DFT results

rock-salt CaS [Fm-3m]
functional: r2SCAN meta-GGA
volumetric mass density: 2.59 g cm⁻³
energy above the convex hull of competing phases: -399 meV atom⁻¹
cohesive energy of the solid: 4.98 eV atom⁻¹
expt.: density = 2.59 g/cm³ (oldhamite, cubic), cohesive energy = 925 kJ/mol (heats of formation)

Pd2CuH2 [I4/mmm]
functional: r2SCAN meta-GGA
volumetric mass density: 9.66 g cm⁻³
energy above the convex hull of competing phases: 37 meV atom⁻¹
cohesive energy of the solid: 3.42 eV atom⁻¹
DOS at the Fermi level: 0.17 per eV per atom

beta-Sr2SiO4 [P21/c]
functional: r2SCAN+rVV10
volumetric mass density: 4.60 g cm⁻³
energy above the convex hull of competing phases: -64 meV atom⁻¹
cohesive energy of the solid: 6.23 eV atom⁻¹
expt.: Sr2SiO4 (orthorhombic, Pnma): density = 4.5 g/cm³ (298 K)

LaScAl4 [R-3m]
functional: r2SCAN+rVV10
volumetric mass density: 3.99 g cm⁻³
energy above the convex hull of competing phases: 54 meV atom⁻¹
cohesive energy of the solid: 4.39 eV atom⁻¹
DOS at the Fermi level: 0.66 per eV per atom

Tm2InTe [P4/mmm]
functional: r2SCAN+rVV10
volumetric mass density: 9.34 g cm⁻³
energy above the convex hull of competing phases: 232 meV atom⁻¹
DOS at the Fermi level: 0.57 per eV per atom

PrAu2In [Fm-3m]
functional: DFT (PBEsol)
volumetric mass density: 12.30 g cm⁻³
energy above the convex hull of competing phases: -22 meV atom⁻¹
DOS at the Fermi level: 0.37 per eV per atom

ZrCuSn [Pnma]
functional: r2SCAN meta-GGA
volumetric mass density: 8.12 g cm⁻³
energy above the convex hull of competing phases: -28 meV atom⁻¹
cohesive energy of the solid: 4.71 eV atom⁻¹
DOS at the Fermi level: 0.38 per eV per atom

CuScS2 [P3m1]
functional: r2SCAN meta-GGA
volumetric mass density: 3.96 g cm⁻³
energy above the convex hull of competing phases: -30 meV atom⁻¹
cohesive energy of the solid: 4.95 eV atom⁻¹